| Compound | Space group | Method | Remark | Calculated band-gap energy [eV] |
|---|---|---|---|---|
| Ag5Cl7 | P-1 | HSE06 | - | 0.50 |
| SiO(OH)F | P2_12_12_1 | r²SCAN+rVV10 | - | 6.70 |
| TeOF2 | P2_1 | HSE06 | - | 5.70 |
| Y2BiO4Cl | P4mm | HSE06+D3 | - | 2.98 |
| Mg(ClO4)2·2H2O | C2/m | r²SCAN+rVV10 | - | 6.45 |
| YHSe | P-6m2 | HSE06 | - | 2.28 |
| HoAuGe | P63mc | PBE | 4f levels left out | 0.00 |
| AcCl2F | P63/mmc | r2SCAN | - | 5.50 |
| NaLi(BF4)2 | I-4 | r2SCAN | - | 9.30 |
| Rb2LaNb2O7Cl | P4/mmm | HSE06 | - | 2.90 |
| strontium diazenide | I4/mmm | HSE06 | - | 0.94 |
| NaLaTiReO6 | P2_1 | HSE06 | - | 1.70 |
| KCdBi | P4/nmm | r²SCAN+rVV10 | - | 0.00 |
| KSrBiF6 | P-6 | HSE06 | - | 6.36 |
| BaFeCu5Sb2 | P4/mmm | r²SCAN+rVV10 | - | 0.00 |
| Co2S7 | P2_1/m | HSE06 | - | 1.36 |